First-principles data

| crystal | symmetry | method | N(E) within ~0.4 eV of E<sub>F</sub> [states/eV per atom] |
|---|---|---|---|
| HfZrSe<sub>2</sub>Te<sub>2</sub> | P-3m1 | r2SCAN+SOC | 0.174 |
| SrMg<sub>5</sub>In<sub>2</sub> | Immm | BEEF-vdW | 0.408 |